Computed values

[HISS+SOC] TiPdSi [Pnma], (010) facet, 7.5 Å thin film: E_vac − E_F = 4.48 eV